CoLaSiP in P4/nmm, no. 129 / HSE06 hybrid DFT (remark: doubtful: it includes the strain energy of another functional's geometry) / E_form: -0.90 eV per atom